cubic diamond (carbon), complex of an oxygen substitutional and a magnesium substitutional, charge +2, spin 1, about C3v symmetry, nucleus: C with 3 C at 1.48 to 1.49 Å and 1 Mg at 1.87 Å, with the most spin, mean of 3 alike by PBEsol on HSE06 geometries -> isotropic ¹³C hyperfine coupling a 16.9 MHz, axial ¹³C hyperfine coupling b (A∥ = a + 2b) 20.6 MHz, net spin on the atom (in its Voronoi cell) 0.337 electrons
4H-silicon carbide (No. 186), complex of a boron-on-carbon substitution and an aluminum-on-silicon substitution, 4H polytype, charge -1, spin 1/2, on the hexagonal site of Si and the quasi-cubic site of C, about Cs symmetry, nucleus: C with 3 Si at 1.85 to 1.86 Å and 1 Al at 1.96 Å, 3.27 Å from the atom with the most spin, mean of 2 alike by r²SCAN on HSE06 geometries (remark: in a test radical the isotropic part was over 25% off the all-electron value) -> isotropic ¹³C hyperfine coupling a 14.5 MHz, axial ¹³C hyperfine coupling b (A∥ = a + 2b) 4.97 MHz